Task: estimate the DFT (r2SCAN) result for the Fe-Al compound Fe7Al [Fm-3m].
Answer: calculated electronic band gap 0.00 eV

Q: What does DFT (r2SCAN) give for the Sr-Mg-In compound SrMg5In6 [Cmmm]?
A: The Sr-4d N(E_F) per eV per Sr atom is 0.57, the In-5s N(E_F) per eV per In atom is 0.085 and the In-5p N(E_F) per eV per In atom is 0.50.

Task: estimate the DFT (r2SCAN) result for La2Pt5Ge (lanthanum platinum germanide) [Cm].
Answer: ε″ (interband, 3 eV) 13 and ε″ (interband, 5 eV) 9.0

Task: estimate the DFT (r2SCAN) result for Ge(SO3)2 [P21/c].
Answer: bulk elastic modulus 46 GPa

Task: estimate the DFT (r2SCAN) result for UTeS [Pnma].
Answer: density of states at the Fermi level 0.14 per eV per atom

Q: What does hybrid DFT (HSE06) give for Ba2GdNbO6 [I4/m]?
A: The calculated minimum direct band gap is 4.57 eV.

Task: estimate the DFT (r2SCAN) result for the Er-V-Al compound ErV2Al20 [Fd-3m].
Answer: Er 5d orbital occupancy per atom 2.5, occupied Er 5d band centre relative to E_F -3.15 eV, V 3d orbital occupancy per atom 4.3, occupied V 3d band centre relative to E_F -2.14 eV, Al 3p orbital occupancy per atom 2.1 and occupied Al 3p band centre relative to E_F -4.37 eV

Q: What does DFT (r2SCAN) give for the Ba-Au-Ga-Sn compound BaAu2Ga2Sn [P-3m1]?
A: The principal EFG component V_zz at the Ba site is -1.31 ×10²¹ V/m², the EFG asymmetry parameter η at the Ba site is 0.00, the absolute value of the nuclear quadrupole coupling constant of barium is 7.47 MHz, the frequency of the uppermost Ba NQR line is 3.74 MHz, the principal EFG component V_zz at the Ga site is 7.22 ×10²¹ V/m² and the EFG asymmetry parameter η at the Ga site is 0.00.

Task: estimate the DFT (r2SCAN) result for the Sc-Rh-Pd-Pt compound ScRhPdPt [Pmmm].
Answer: plasma frequency ω_p 5.36 eV, RMS Fermi velocity 4.11 ×10⁵ m/s, ρ_0 × λ 7.56 ×10⁻¹⁶ Ω m², minimum unscreened plasma frequency 5.12 eV, ω_p,max 5.51 eV and ρ × λ (best axis) 6.86 ×10⁻¹⁶ Ω m²

Q: What does DFT (r2SCAN) give for BaRhAsF [P4/nmm]?
A: The Ba 5p orbital occupancy per atom is 5.9, the occupied Ba 5p band centre relative to E_F is -13.92 eV, the Rh 4d orbital occupancy per atom is 8.4, the occupied Rh 4d band centre relative to E_F is -3.21 eV, the As 4s orbital occupancy per atom is 1.7 and the occupied As 4s band centre relative to E_F is -11.96 eV.

Q: What does r2SCAN+rVV10 give for CsCoNpS3 (cesium cobalt neptunium sulfide) [Cmcm]?
A: The shortest Co–S bond length is 2.27 Å, the shortest Np–S bond length is 2.69 Å and the shortest Cs–S bond length is 3.46 Å.

Q: What does r2SCAN+rVV10 give for C9H9CuIN3 [P-1]?
A: The energy above hull (E_hull) is 214 meV/atom, the cohesive energy is 4.82 eV per atom, the ρ_calc is 2.31 g/cc and the formation energy per atom including spin-orbit coupling is -0.023 eV per atom.